crystal, space group, system, theory, remark, γ_surf [J/m²]
Au2Ag3(001) surface, C2/m, 4.5 Å thick film, EAM (force field), -, 1.14
Fe5Al4Si(110) surface, P4/mmm, 4.0 Å thick film, HSE06, doubtful: it includes the strain energy of another functional's geometry, 0.91
SrPd4Bi2(001) surface, P4_2/mnm, 10.9 Å thick film, r²SCAN, -, 0.96
Au3SbBi2, Cmcm, "(100) surface, 20.4 Å film", r²SCAN, -, 0.55
tetrataenite (FeNi), -, "(110) surface, 10.5 Å thick film", vdW-DF, doubtful: it includes the strain energy of another functional's geometry, 2.25
CaTa2O6(010) surface, C2/m, 7.6 Å thick film, r2SCAN+D3(BJ)-ATM, -, 1.18
CaNiSi3(100) surface, I4mm, 6.1 Å thick film, HSE12s, doubtful: it includes the strain energy of another functional's geometry, 1.07
Au2Zn3(100) surface, Fdd2, 6.9 Å thick film, r²SCAN, -, 0.72
CoPd3Ni4(100) surface, I4/mmm, 9.2 Å thick film, SevenNet-l3i5 (machine-learned potential), -, 1.68
B2PAs, I-42d, "(110) surface, 6.6 Å film", HISS, doubtful: it includes the strain energy of another functional's geometry, 1.98
LaAg2Zn(11-20) surface, R-3m, 11.4 Å thick film, LDA, doubtful: it includes the strain energy of another functional's geometry, 1.13
Zr2TaC2N(11-20) surface, P3m1, 8.1 Å thick film, r2SCAN+SOC, -, 3.07
Ag4Cu(0001) surface, R-3m, 11.4 Å thick film, EAM (force field), -, 0.91
TiVInC(11-20) surface, P6_3mc, 6.1 Å thick film, MACE-MPA-0 (machine-learned potential), -, 2.04
CoPS(100) surface, Pca2_1, 8.0 Å thick film, HSE06, doubtful: it includes the strain energy of another functional's geometry, 1.43
Cu3SbTe4(110) surface, Pmn2_1, 11.1 Å thick film, r2SCAN+D3(BJ)-ATM, -, 0.40